In6P3SbAs2 (P31m) | HSE (remark: doubtful: it includes the strain energy of another functional's geometry) | ΔE_mix vs. P3m1 In₂PAs and P3m1 In₂PSb: -0.267 meV/atom
Ba₄NbO₁₂Sc₂Ta (I4/mmm, tetragonal) | DFT-LDA | volume: 13.4 A^3/atom